Computed values

Cu5V2O8 [P-1] by r²SCAN+U (remark: the magnetic order is undecided) => net moment 0.07 μB/atom
Ca3Al2Ge3O12 [C2] by G0W0 with spin-orbit coupling => computed band gap 6.21 eV; vs observed: Ca3Al2Ge3O12 (garnet, Ia-3d): optical gap 6.0 eV (approximate, absorption edge near 210 nm, diffuse reflectance)
Fe2ZnGa5 [P42/m] by DFT (r2SCAN) => bulk modulus 93 GPa
Fe2VSi [Fm-3m] by DFT (r2SCAN) => shear modulus 131 GPa, Young's modulus 325 GPa
B1 scandium antimonide, spin-orbit: if heavy by Ziman's formula (on r²SCAN's electron-phonon coupling, with PBEsol's spin-orbit correction) => rise of the phonon-limited resistivity with temperature at 300 K in r2SCAN, with any correction for spin-orbit coupling 0.373 % per K
YFe3RhAs12 [P2/c] by DFT (r2SCAN) => lattice thermal conductivity along a at 300 K by the Boltzmann equation in r2SCAN 2.00 W/(m K), lattice thermal conductivity along b at 300 K by the Boltzmann equation in r2SCAN 1.93 W/(m K), lattice thermal conductivity along c at 300 K by the Boltzmann equation in r2SCAN 2.02 W/(m K), free path beyond which half of the heat is carried at 300 K by the Boltzmann equation in r2SCAN 5.6 nm, mean lattice thermal conductivity with one isotope of each element at 300 K by the Boltzmann equation in r2SCAN 1.99 W/(m K), share of the heat-carrying phonons' scattering that is by four-phonon collisions at 300 K by the Boltzmann equation in r2SCAN 10.7 %
Hg6Cd [R-3] by DFT (r2SCAN) => volume 26.0 Å³/atom
Nb19Ge5 (10-14) surface [P-3] by DFT (r2SCAN) => surface energy 2.19 J/m2
lithium telluride (11-22) surface [P63/mmc] by r²SCAN+D4 => surface energy 0.23 J/m2
Cu3Al4Si4 [Ibam] by DFT (r2SCAN) => computed band gap 0.00 eV
Li2Ca2Cu3Zn12 [R-3m], spin-orbit: if heavy by DFT (r2SCAN) => phonon-limited resistivity at 300 K along the best direction in r2SCAN, with any correction for spin-orbit coupling 12.42 μΩ cm, ratio of the highest to the lowest resistivity by direction in r2SCAN, with any correction for spin-orbit coupling 1.46, phonon-limited resistivity at 77 K by Ziman's formula in r2SCAN, with any correction for spin-orbit coupling 2.60 μΩ cm, rise of the phonon-limited resistivity with temperature at 300 K in r2SCAN, with any correction for spin-orbit coupling 0.360 % per K, Drude lifetime of the electrons at 300 K in r2SCAN, with any correction for spin-orbit coupling 10.8 fs, plasma energy in r2SCAN, with any correction for spin-orbit coupling 5.36 eV
ScTi4C5 [I4/m], spin-orbit: if heavy by DFT (r2SCAN) => logarithmic mean energy of the phonons that couple 48.6 meV, product of λ and the phonons' mean square energy in r2SCAN, with any correction for spin-orbit coupling 864 meV²